With transition-state theory on r2SCAN+rVV10 (no better than guessing on published processes), we obtain for the initial uptake of Mo(C6H6)2 with no inhibitor on clean Mo(110) vs. β-Si$_{3}$N$_{4}$(0001) bearing 6.0 OH/nm² and 6.0 NH/nm² (precursor at 10 Pa) (remark: this method missed its lab check on sticking probabilities; first steps on ideal surfaces, not a film's selectivity; the slab has a lower form; this approach missed its lab check on selectivity; uptake on Mo(110) may be too high; uptake on hydroxylated Si3N4 may be too low) a log10 of the uptake rate on Mo(110) over that on hydroxylated Si$_{3}$N$_{4}$ at 150 °C of 16.1.